According to PBEsol on r²SCAN geometries, Cu dissolved in titanium carbide TiC (Fm-3m) (chemical-potential range limited by precipitation of the pure elements or by vacancies forming spontaneously, without other compounds as competing phases) (remark: the same calculation in r2SCAN missed its lab check) has an activation energy for C-vacancy-mediated diffusion at equilibrium under Ti-rich conditions, referenced to the most stable site of 2.55 eV and an equilibrium Ea for C-vacancy-assisted diffusion from the ground-state site, C-rich of 3.21 eV.

According to r2SCAN meta-GGA, Cu dissolved in hafnium carbide HfC (Fm-3m) (chemical-potential range limited by precipitation of the pure elements or by vacancies forming spontaneously, without other compounds as competing phases) (remark: this method missed its lab check) has an activation energy for C-vacancy-mediated diffusion at equilibrium under Hf-rich conditions, referenced to the most stable site of 3.37 eV and an equilibrium Ea for C-vacancy-assisted diffusion from the ground-state site, C-rich of 4.82 eV.